r²SCAN+rVV10 with HSE06 band edges predicts that the cubic ZnS(110)/stannite Ag2ZnSnS4(001) heterointerface, coincidence cell 2 has a valence band offset of the film with respect to the substrate of -1.22 eV and a conduction band offset of the film with respect to the substrate of 0.862 eV.
r²SCAN+rVV10 predicts that orthorhombic Cr3C2(001) with a β-Mo2N(001) overlayer has an ideal work of separation (W_sep) of 4.26 J/m2, a shortest nearest-neighbour distance across the interface of 2.05 Å and an interfacial contact potential of -1.05 eV.
r²SCAN+rVV10 predicts that cubic SrTiO3(110) with a cubic GaP(110) overlayer, coincidence cell 3 has an ideal work of separation (W_sep) of 0.730 J/m2, a shortest nearest-neighbour distance across the interface of 1.62 Å and an interfacial dipole shift of 0.293 eV.
DFT-r2SCAN predicts that a (331)-oriented surface of cubic ordered ZnTe0.125Se0.875 (F-43m) has a surface energy per unit area of 0.53 J/m2.
HSE06 + SOC predicts that Zn0.375Cd0.625S0.5625Se0.4375/MgS on GaAs(001) has a conduction band offset of the second layer with respect to the first layer of 1.21 eV, a valence band offset of the first layer with respect to the second layer of 1.36 eV, a calculated Eg(first layer) of 1.96 eV and a calculated Eg(second layer) of 4.53 eV.
r²SCAN+rVV10 gives R-3 CaSnO3(0001) on P63/mmc MoSe2(0001) an ideal work of separation (W_sep) of 0.457 J/m2, a shortest nearest-neighbour distance across the interface of 3.20 Å and an interfacial dipole shift of -0.523 eV.
r²SCAN+rVV10 predicts that R-3m RbNdS2(0001) on P63/mmc MoSe2(0001) has an ideal work of separation (W_sep) of 0.207 J/m2, a shortest nearest-neighbour distance across the interface of 3.47 Å and an interfacial dipole shift of -1.80 eV.
r²SCAN+rVV10 gives orthorhombic Ta3N5(110) with a cubic ZnS(100) overlayer an ideal work of separation (W_sep) of 1.03 J/m2, a shortest nearest-neighbour distance across the interface of 1.97 Å and an interfacial dipole shift of 0.590 eV.